## Ru(0001) with a (2×2) O adlayer at quarter-monolayer coverage in hcp hollows, gain peak (mostly the umbrella of CH3 bonded to Al) in the infrared difference spectrum (after less before, reacting groups only, field normal to the surface, 20 cm-1 line width) of the step AlMe3 → AlMe2* + Me*, 1.0 nm² supercell
r2SCAN+rVV10 results
remark: not checked against measurements; the product may have lower forms
IR intensity gained per cell (single-line equivalent at equal height): 5.0 km/mol

## α-cristobalite SiO2(101) surface with 4.9 single silanol groups per nm², gain peak (mostly the antisymmetric C-H stretch of CH3 bonded to N; the lower in wavenumber of 2 such) in the infrared difference spectrum (after less before, reacting groups only, field normal to the surface, 20 cm-1 line width) of the step B-O-H* + Hf(NMe2)4 → B-O-Hf(NMe2)3* + HNMe2 (earlier: BCl3 binds at O-H and loses Cl as HCl, then H2O replaces the grafted group's Cl with OH, releasing HCl (twice)), 1.6 nm² supercell
r2SCAN+rVV10 results
remark: not checked against measurements; the product may have lower forms
IR intensity gained per cell (single-line equivalent at equal height): 51 km/mol